First-principles data

interstitial hydrogen near the interface between amorphous Al$_{2}$O$_{3}$ and the underlying amorphous SiO$_{2}$, d = 5.1 Å from interface 1 into a-SiO$_{2}$, bonding: 1 O (q = +1), 1 Si (q = -1); HSE (remark: one site in one model; its depth differs with its charge); net spin moment (charge state +1): 0.00 μB; length of the H atom's shortest bond, to O (charge state +1): 0.961 Å; intrinsic atomic orbital (IAO) charge of the H atom (charge state +1): 0.40 e
one NO molecule on a defect-free, unsupported hexagonal SiO$_{2}$ bilayer membrane, saddle-point configuration for penetration; HSE06-D3(BJ) on r²SCAN+rVV10 geometries; net spin moment: 1 μB; calculated gap between the filled and empty levels at Γ (in a periodic sheet of 84 atoms): 2.72 eV
Si₂Ge≡Ge• centre near the SiO$_{2}$/relaxed Si$_{0.75}$Ge$_{0.25}$(001) interface, d$_{int}$ = 1.4 Å (in Si$_{0.75}$Ge$_{0.25}$, from interface #1); HSE (remark: one site in one model); net spin moment (charge state +1): 0.00 μB; length of the Ge atom's shortest bond, to Si (charge state +1): 2.339 Å; intrinsic atomic orbital (IAO) charge of the Ge atom (charge state +1): 0.22 e
Si substitutional at the W site of freestanding single-layer 2H-WSe$_{2}$; HSE (remark: such sites, shapes and spins missed their lab check); net spin moment (charge +1): 1 μB; distance from the Si atom to its nearest neighbour, Se (charge +1): 2.34 Å; Bader charge of the Si atom (charge +1): 1.67 e; distance from the Si atom to its nearest neighbour, Se (charge 0): 2.36 Å; Bader charge of the Si atom (charge 0): 1.72 e; net spin moment (charge -1): 1 μB
N vacancy near the interface of Si$_{3}$N$_{4}$ on polar Al$_{0.25}$Ga$_{0.75}$N surfaces, interface 2, Al$_{0.25}$Ga$_{0.75}$N (000$\bar{1}$) (N face)/amorphous Si$_{3}$N$_{4}$, d = 2.3 Å into the Si$_{3}$N$_{4}$, site bonded to 3 Si atoms; HSE (remark: one site in one model; the defect moves or rebonds away from this site); net spin moment (charge state -1): 0.00 μB; shortest distance across the vacancy, Si-Si (charge state -1): 2.72 Å
O vacancy in the interfacial region of orthorhombic Hf$_{0.5}$Zr$_{0.5}$O$_{2}$(100) on amorphous SiO$_{2}$, interface 2 + 1.8 Å into o-Hf$_{0.5}$Zr$_{0.5}$O$_{2}$, 1 hafnium + 2 zirconium neighbours; HSE (remark: one site in one model); net spin moment (charge state -2): 0.00 μB; shortest distance across the vacancy, Hf-Zr (charge state -2): 3.11 Å
C dangling bond (backed by three Si) near the interface of nitrided SiO2 on 4H-SiC(11-20), 0.8 Å from interface 1, 4H-SiC side; HSE (remark: one site in one model); net spin moment (charge state -1): 0.00 μB; length of the C atom's shortest bond, to Si (charge state -1): 1.784 Å; intrinsic atomic orbital (IAO) charge of the C atom (charge state -1): -1.25 e
Ga vacancy near the interface of Al2O3 on GaN(0001), depth 0.8 Å in GaN, interface 1 = Ga-polar (0001) GaN meeting Al$_{2}$O$_{3}$, 3 N + 1 O nearest neighbours; HSE (remark: one site in one model; the defect moves or rebonds away from this site); net spin moment (charge state +4): 1 μB; shortest distance across the vacancy, N-N (charge state +4): 1.10 Å; largest Hirshfeld spin of one atom, on N (charge state +4): 0.74 μB
Cl substitutional at the S site of freestanding single-layer 1T-HfS$_{2}$; HSE (remark: such sites, shapes and spins missed their lab check); net spin moment (charge +1): 0.0 μB; distance from the Cl atom to its nearest neighbour, Hf (charge +1): 2.71 Å; Bader charge of the Cl atom (charge +1): -0.72 e
O vacancy with added H near the interface of amorphous HfO2 on monolayer WSe2, distance from interface 1 into the amorphous HfO$_{2}$: 2.0 Å; HSE06+D3(BJ) (remark: one site in one model; the passivant doesn't stay bonded at the defect); net spin moment (charge state +3): 0.00 μB; length of the H atom's shortest bond, to O (charge state +3): 0.964 Å; intrinsic atomic orbital (IAO) charge of the H atom (charge state +3): 0.39 e
interstitial H near the interface of amorphous Al2O3 on β-Ga2O3(-201), d = 1.1 Å from interface 2 into a-Al$_{2}$O$_{3}$, bonding: 1 O (q = +1), 1 Ga (q = -1); HSE (remark: one site in one model); net spin moment (charge state -1): 0.00 μB; length of the H atom's shortest bond, to Ga (charge state -1): 1.576 Å; intrinsic atomic orbital (IAO) charge of the H atom (charge state -1): -0.18 e
Ga dangling bond (backed by three N) with added OH near the interface of SiO2 on the polar faces of GaN, depth 0.7 Å in the GaN, Ga-polar (0001) face against SiO$_{2}$, interface 1; HSE (remark: one site in one model; the defect moves or rebonds away from this site); net spin moment (charge state +2): 0.00 μB
DB_As (back bonds to two Ga) near the interface between Al$_{2}$O$_{3}$ and (001)-oriented GaAs with As termination, 0.7 Å beneath the top (001) surface of GaAs, As-terminated, in contact with Al$_{2}$O$_{3}$, interface 1; HSE (remark: one site in one model); net spin moment (charge state +1): 0.00 μB; length of the As atom's shortest bond, to As (charge state +1): 2.514 Å; intrinsic atomic orbital (IAO) charge of the As atom (charge state +1): -0.11 e
single hydrogen atom on a suspended graphene membrane with one carbon atom missing, saddle-point configuration for penetration; RPBE-D3(0) on r²SCAN+rVV10 geometries (remark: the spin state depends on the k-mesh); net spin moment: 0.00 μB
single Nb-for-Zr substitution in a free-standing monolayer of beta-ZrNCl; HSE (remark: such sites, shapes and spins missed their lab check); net spin moment (charge +1): 0.0 μB; distance from the Nb atom to its nearest neighbour, N (charge +1): 2.00 Å; Bader charge of the Nb atom (charge +1): 2.49 e
interstitial oxygen near the interface between amorphous Al$_{2}$O$_{3}$ and the underlying amorphous InGa$_{3}$Zn$_{2}$O$_{8}$, 1.6 Å from interface 2 in a-InGa$_{3}$Zn$_{2}$O$_{8}$, bonded to 1 O for q = +2 and to 2 Ga + 1 Zn for q = -2; HSE (remark: one site in one model); net spin moment (charge state -2): 0.00 μB; length of the O atom's shortest bond, to Ga (charge state -2): 1.884 Å; intrinsic atomic orbital (IAO) charge of the O atom (charge state -2): -1.01 e